Computed values

According to r2SCAN, ErPtP (space group P-6m2, hexagonal) has a density ρ of 11.76 g/cm^3, an energy relative to competing phases of -69 meV atom⁻¹ and a total DOS at the Fermi energy of 0.34 per eV per atom.